Calculated properties

## clean wurtzite ZnO(10-10), N atom (in C4H13N2Si; bonded to 2 C and Si) of the adsorbed product of the step SiH(NMe2)3 → SiH(NMe2)2* + NMe2*, 0.75 nm⁻² coverage
PBEsol ΔSCF on r²SCAN+rVV10 geometries results
remark: its lab check passed, but had no case like this; the product may have lower forms
N 1s BE (vs. E_vac of the adsorbate-free surface, one-point calibration to experiment): 404.59 eV

## reaction Ni(tmeda)Cl2* → Ni(CH3N(CH2)CH2CH2N(CH3)CH3)Cl2* + H* on Ni/Si-terminated NiSi(111) precovered with 5.2 Cl per nm², 1.54 nm² cell, tmeda: tetramethylethylenediamine
optB88-vdW//rev-vdW-DF2 results
remark: the same calculation in rev-vdW-DF2 missed its lab check on clean surfaces' barriers; the layer rearranges into a higher form than its reference, and a lower one may exist; the search may have missed a lower arrangement of the layer
activation barrier relative to the adsorbed reactant: 2.02 eV
apparent activation energy relative to the gas-phase reactant: 0.62 eV

## bare In0.5Ga0.5As(110), etch step *In + *AsH2 + HF(g) → *In-F + AsH3(g) (HF turning AsH2 into AsH3, with its F going to In; once the site has reacted with 2 HF), 1.46 nm² cell
RPBE//r²SCAN+rVV10 results
remark: not checked against measurements; a higher saddle may lie on the way; the alloy is an ordered stand-in; the barrier may be largely the molecule's release from another site; the saddle covers only a later part of the step
intrinsic activation barrier (referenced to the adsorbed reactants): 0.41 eV
transition-state energy minus the sum of the isolated reactant energies: 0.35 eV
effective activation energy E_a,eff (largest rise from any state to any subsequent state, desorption included): 0.41 eV

## AlN, complex of a N vacancy and a Ca-for-Al substitution, most stable geometry for each charge state
DD-r²SCAN results
remark: not checked against measurements
algebraically smallest eigenvalue of P_ij, the elastic dipole tensor, in the 0 charge state (positive if the crystal expands): 8.1 eV
intermediate eigenvalue of the elastic dipole tensor in charge state 0 (positive for lattice expansion): 11.7 eV
P_1 in the 0 charge state (elastic dipole principal values ordered P_1 ≥ P_2 ≥ P_3, positive for dilatation of the crystal): 17.1 eV

## N migration toward the Al/Rh-terminated (110) face of RhAl from just beneath it, absorbed N (up to 2.15 Å deep) to adsorbed, each in its lowest-energy site, 1.3 atoms/nm²
BEEF-vdW + harmonic transition-state theory on rescaled rev-vdW-DF2 geometries and vibrations results
remark: not checked against measurements
common logarithm of the first-order rate constant (s⁻¹) at 200 °C: 10.4
common logarithm of the first-order rate constant (s⁻¹) at 300 °C: 10.8
common logarithm of the first-order rate constant (s⁻¹) at 400 °C: 11.2

## bimolecular gas-phase exchange WBr5 + SiH(CH3)3 → WHBr4 + SiBr(CH3)3
ωB97M-V//ωB97X-D3(BJ) results
remark: not checked against measurements; strong spin-orbit coupling is left out
enthalpic barrier at 298 K from infinitely separated reactants along the doublet reaction path: 12.0 kJ mol⁻¹

## 4H-SiC (P63mc), P on C's site next to interstitial H, on the quasi-cubic site of C, net spin 1 μB at charge +1 and 0 μB at charge 0, in a metastable form at charge +1
DD-r²SCAN + one-dimensional multiphonon theory with HSE06 coupling results
remark: one charge is never the lowest (negative U); near or past the s-wave limit, so it only shows fast capture; such values missed their lab check badly, and real capture can be far faster
direct multiphonon hole capture cross-section at room temperature, charge state 0: 3.5e-14 cm²

## amorphous In2O3, O atom (of a hydroxyl; neighbours In at 2.22 Å (which has 5 O), In at 2.30 Å (6 O), In at 2.38 Å (6 O); H at 0.980 Å; 0.98 Å from the defect) at interstitial H (charge +1; as a hydroxyl; nearest metals In at 2.4 Å, In at 2.6 Å, In at 2.7 Å, In at 2.9 Å and In at 3.0 Å)
r2SCAN meta-GGA results
remark: not checked against measurements; a learned potential made the glass; without the cell's charged background, about 0.2 eV higher per unit of positive charge; with the core hole its sign may differ
O 1s XPS binding energy shift (initial-state approximation) referenced to the mean of all O sites in the defect-free film: 0.90 eV
initial-state O 1s core-level binding energy shift relative to the same atom in the defect-free structure: 1.32 eV

## NiCl2(ads) → NiCl(ads) + Cl(ads) on Al-terminated Ni2Al3(10-11)
rev-vdW-DF2 results
remark: this method missed its lab check; it probably has a faster way to split
activation barrier relative to the adsorbed reactant: 0.12 eV
apparent activation energy relative to the gas-phase reactant: -5.39 eV

## the gas-phase ion-pair formation e⁻ + Ru(CO)4(py) → Ru(CO)4⁻ + pyridine⁺ + e⁻, py: pyridine
B2GP-PLYP-D3(BJ)//ωB97X-D3(BJ) results
remark: not checked against measurements
0 K thermochemical threshold energy: 8.34 eV

## polar orthorhombic (Pca21) HfO2 with Sr on 6.25% of the cation sites and Ta on 12.5% of the cation sites, stress-free, one quasi-random Hf26Ta4Sr2O64 cell, uniform polarization reversal through the tetragonal structure
r2SCAN meta-GGA results
remark: the same calculation in r2SCAN+rVV10 missed its lab check; real films switch at far lower fields
E_c,int from the path's maximum slope, forward direction: 11.4 MV/cm
intrinsic coercive field from max. dE/dP along the path, backward switching: 14.6 MV/cm

## amorphous indium gallium oxide with an atomic In:Ga ratio of 1:2, Ga atom (bonded to 4 O at 1.84 to 1.90 Å) (the lower in coupling of 2 such), sample 4, generated by quenching, no defect introduced
LAK on r²SCAN geometries results
remark: such values missed their lab check; a learned potential made the glass
⁷¹Ga quadrupole coupling constant (C_Q): -20.0 MHz